Compound, Symmetry, Case, Functional, Result
HgTe2O5, Pbcn, -, r2SCAN meta-GGA, volume 17 Å³/atom
Sc6Nb3C8, "P-1, #2", -, r2SCAN meta-GGA, shear modulus 139 GPa; Young's modulus 333 GPa
SmPt3Ge, P4mm, (111) surface, RPBE, adsorption energy of O by RPBE 0.55 eV; adsorption energy of CO by RPBE -1.01 eV; adsorption energy of O less that of CO by RPBE 1.56 eV
Sc4Al2O9, "P-3c1, #165", -, HSE06 hybrid DFT, calculated least direct gap 6.28 eV
La5NiBi2, Pnma, (001) surface, r2SCAN meta-GGA, surface energy 0.7 J/m2
Re2B3, "P63/mmc, #194", -, r2SCAN meta-GGA, shear modulus 271 GPa; Young's modulus 650 GPa
(100) Fe6Ga2N surface, "Fm-3m, #225", -, r2SCAN meta-GGA, surface energy 1.7 J/m2
Ti2TaAu2N2, "P63/mmc, #194", -, r2SCAN meta-GGA, volume 13 Å³/atom